Calculated properties

When ordered Hg₀.₅Cd₀.₅S₀.₅Te₀.₅ [R3m, No. 160] ((0001) in-plane biaxial strain of -2%) is calculated with Stillinger-Weber (force field), the lowest optical phonon frequency at Γ (imaginary shown as negative) is 55.81 1/cm.
We ran EAM (force field) on Ag9Au [P4/m] and found that its lowest optical phonon frequency at Γ (imaginary shown as negative) is 77.62 1/cm.
We ran PET-OMAD-S (machine-learned potential) on YSc2Au3 [P4/mmm] and found that its lowest optical phonon frequency at Γ (imaginary shown as negative) is 51.06 1/cm.
We ran PET-OMat-S (machine-learned potential) on TaWAl₁₀ intermetallic [P312, No. 149] and found that its lowest optical phonon frequency at Γ (imaginary shown as negative) is 118.0 1/cm.